Computed values

Compound & Case & Method & Remark & Result \\
\hline
an isolated pair of neutral V and Pt atoms & lowest electronic state found, relative to the separate atoms & scalar-relativistic CCSD(T) & not checked against measurements & interaction energy (0.8 Å apart) 403.3 eV; interaction energy (0.9 Å apart) 237.3 eV \\
Si0.5Ge0.5(100)-(2×1), with one H on each dimer atom, then modified (added HF: 0.8 per nm²) & recoil ejection of GeH2 from the surface, kick along the outward normal to the group GeH2 as a whole, which has 1 Ge-Si and 1 Ge-Ge bonds to the surface and whose Ge lies 1.38 Å below the highest atom, 1.22 nm² cell at 0 K, one trajectory after a recoil of 5.391 eV & r2SCAN molecular dynamics & - & magnetic moment within the GeH2's atomic spheres (at 14.8 fs) 0.00 μB; magnetic moment within the GeH2's atomic spheres (at 29.8 fs) 0.00 μB; magnetic moment within the GeH2's atomic spheres (at 50.8 fs) 0.00 μB; magnetic moment within the GeH2's atomic spheres (at 85.3 fs) 0.00 μB; magnetic moment within the GeH2's atomic spheres (at 154.3 fs) 0.00 μB; magnetic moment within the GeH2's atomic spheres (at 289.3 fs) 0.00 μB \\
clean (110) surface of tungsten & methoxo(methyl)bis(methylcyclopentadienyl)hafnium adsorbed on a full inhibitor layer of (dimethylamino)trimethylsilane (bound by SiMe3(NMe2) → SiC5H14N* + ½ H2; 2.0 per nm²), in-plane cell area 1.48 nm², pressure of the gas 10 Pa & transition-state theory on rev-vdW-DF2//r2SCAN+rVV10 & not checked against measurements; with estimated vibrations & log10 of the equilibrium fractional coverage by the intact molecule, ignoring reactions (250 °C) -10.6 \\
Si(100)-(2×1):H with one H per dimer atom & etch step (*Si)2(*SiH)SiF + HF(g) → (*Si)2SiF2 + *SiH2 (HF breaking the Si-Si dimer bond; biaxially strained by +2%), in-plane cell area of 1.23 nm² & r2SCAN+rVV10 & - & zero-point correction to the activation barrier (from the adsorbed state) -0.10 eV; zero-point correction to the transition-state energy (relative to the separated reactants) -0.03 eV; zero-point correction to the adsorption energy before reaction 0.07 eV; zero-point correction to the reaction energy (from the separated reactants to the product) 0.03 eV \\